Computed values

* zinc-blende aluminum phosphide (F-43m), interstitial arsenic (As_i): G₀W₀@r2SCAN + r2SCAN relaxation energies (remark: a lower state may be missing; a charge may not be stable; not converged with the cell's size; not checked against measurements) charge-state transition level (1+/0) referenced to the VBM 1.47 eV, charge-state transition level (0/1-) referenced to the VBM 1.65 eV
* cubic boron arsenide (F-43m), sodium atom occupying a boron lattice site (NaB): DD-RSH-CAM (remark: a charge may not be stable) charge-state transition level (1-/2-) referenced to the VBM 1.50 eV, charge-state transition level (1-/2-) under the CBM 0.30 eV
* MgO (Fm-3m), interstitial N: r2SCAN with HSE06 band edges (remark: a lower state may be missing; the guest may have taken a host atom's site; a charge may not be stable; an unsure finite-size correction; the host's gap may be too narrow) charge-state transition level (1-/3-) referenced to the VBM 6.43 eV, charge-state transition level (1-/3-) under the CBM 0.10 eV
* ordered In0.75Al0.25As (P-43m), interstitial tungsten (W_i), an ordered alloy: r2SCAN+rVV10 with HSE06 band edges (remark: a lower state may be missing; spin-orbit coupling matters here, and is left out; less sure for a partly filled d or f shell; a charge may not be stable; an unsure finite-size correction) charge-state transition level (4+/3+) referenced to the VBM 0.01 eV, charge-state transition level (4+/3+) under the CBM 1.03 eV